Crystal; Symmetry; System; Method; Remark; Weak-field ordinary Hall coefficient at 295 K with the magnetic field along the a axis [×10⁻¹⁰ m³/C]; Weak-field ordinary Hall constant at 295 K for a c-axis field (positive if hole-like) [×10⁻¹⁰ m³/C]; Ordinary ⟨RH⟩ (295 K, B → 0, orientation average) [×10⁻¹⁰ m³/C]
Rh3Y2Ge; R-3m, No. 166; r2SCAN structure; PBEsol + Boltzmann transport with a constant relaxation time; "the same calculation in r2SCAN missed its lab check on Hall coefficients for a constant mean free path; so anisotropic that a polycrystal's value can lie far from the mean"; -1.49; 3.37; 0.129